DFT-HSE06 gives amorphous Si61Al34Sc5 oxynitride with 28% N (remark: a learned potential made the glass) a theoretical gap with tail states of 4.598 eV.